Computed values

At the RPBE on r²SCAN geometries level, the recoil ejection of MoO from the surface of monolayer of MoS2, then modified (S replaced by 2 O: 8.6 per nm²) (Mo at z_top − 3.35 Å (z_top = highest atom), MoO kicked as one unit along the outward normal with its shared ligands, bonded to the surface via 3 Mo-S, 3 Mo-O and 1 O-Mo, A = 1.40 nm², T = 0 K) (remark: not checked against measurements) shows a frozen-fragment dissociation energy for loss of neutral MoO of 11.34 eV. At the r2SCAN level, a complex of the N self-interstitial and a Hf dopant on an Al site in w-AlN (ground-state structure at each charge state q) (remark: not checked against measurements) shows a lowest eigenvalue of the elastic dipole tensor in charge state +1, with the Fermi level at the VBM (positive for lattice expansion) of 19.3 eV, an intermediate principal value of the elastic dipole tensor (positive = expansive) for charge state +1, Fermi level at the VBM of 21.2 eV and a largest elastic dipole eigenvalue at charge +1, Fermi energy at the valence-band maximum (positive if the lattice expands) of 29.7 eV.